* ordered Hf0.25Zr0.5Ti0.25Te2 (P2/m, No. 10): rVV10 incompressibility 31 GPa
* Pt-Zn-Cu compound Pt7ZnCu (P312, No. 149): PET-OMAD-S (machine-learned potential) incompressibility 237 GPa
* strontium calcium ruthenium oxide (Sr2CaRuO6) (Fm-3m, No. 225): SevenNet-0 (machine-learned potential) (remark: not the ground state) incompressibility 115 GPa
* InGaTeS5 (P1): PBEsol (remark: doubtful: it relaxed to a cell whose proportions differ from the given one's by over 8%) incompressibility 16 GPa
* tantalum niobium nitride (TaNbN) (P-3m1, No. 164): PBEsol incompressibility 270 GPa
* LaYO3 (C2/m): r2SCAN incompressibility 131 GPa
* Sr-Au-Ag compound SrAuAg (Pnma, No. 62): PET-OMat-S (machine-learned potential) incompressibility 46 GPa
* Sc-Co-Cu compound Sc4CoCu3 (P4/mmm, No. 123): PBEsol incompressibility 104 GPa
* MgS (magnesium monosulfide) (I-43m, No. 217): r2SCAN incompressibility 45 GPa [observed: MgS (Fm-3m): bulk modulus = 78.9 GPa]
* BeSrAsH (P3m1, No. 156): SevenNet-0 (machine-learned potential) incompressibility 67 GPa
* ordered Zn0.5Cd0.5O (Cm, No. 8): WC incompressibility 135 GPa
* zirconium titanium vanadium selenide (ZrTiVSe6) (Cm, No. 8): rVV10 incompressibility 35 GPa
* ordered Ta1.5Nb0.5CN (P-6m2, No. 187): PBEsol incompressibility 325 GPa
* sodium palladium nickel oxide (Na2PdNiO4) (P2/m, No. 10): PET-OMat-S (machine-learned potential) incompressibility 109 GPa
* Nb8CN4 (P4/mmm, No. 123): PET-MAD-S 1.6 (machine-learned potential) incompressibility 237 GPa
* LaZr2Sn (Cmcm): PBEsol incompressibility 65 GPa
* Hf-Rh-Pt-In compound HfRhPtIn (I-4m2, No. 119): MACE-MPA-0 (machine-learned potential) incompressibility 176 GPa
* yttrium scandium telluride (Y3ScTe8) (C2, No. 5): PET-MAD-S 1.6 (machine-learned potential) incompressibility 39 GPa
* RhAsTe (P21/c, No. 14): MACE-MPA-0 (machine-learned potential) incompressibility 111 GPa
* manganese beryllium telluride (Mn5BeTe6) (Cm, No. 8): MACE-MPA-0 (machine-learned potential) (remark: not the ground state) incompressibility 43 GPa
* palladium zirconium tungsten selenide (PdZrWSe6) (Cm, No. 8): rVV10 incompressibility 42 GPa
* Ti2CoPd (Cmmm): EAM (force field) incompressibility 136 GPa
* La-Sc-In compound LaSc2In3 (P4/mmm, No. 123): PBEsol incompressibility 65 GPa
* Y-Sc-Ag compound YScAg4 (Cmmm, No. 65): MACE-MPA-0 (machine-learned potential) incompressibility 84 GPa
* Si8SeS3 (Cm): rev-vdW-DF2 (remark: doubtful: it relaxed to a cell whose proportions differ from the given one's by over 8%) incompressibility 38 GPa
* SrAu2ZnGa (I-4m2): PET-OMat-S (machine-learned potential) incompressibility 61 GPa
* SnPb2STe2 (P-3m1, No. 164): PBEsol incompressibility 50 GPa
* cesium lithium bismuth bromide (CsLi2BiBr6) (R-3, No. 148): PBEsol incompressibility 12 GPa
* PtNi3Al6 (P3m1): EAM (force field) incompressibility 82 GPa
* barium strontium indium arsenide (Ba2SrIn2As4) (C2/m, No. 12): PET-OMAD-S (machine-learned potential) incompressibility 38 GPa
* Al2Zr2Si2C5 (R-3m, No. 166): PET-OMat-S (machine-learned potential) incompressibility 185 GPa
* GaAl2Zn3Au3Ti3 (P-1, No. 2): PET-OMAD-S (machine-learned potential) incompressibility 124 GPa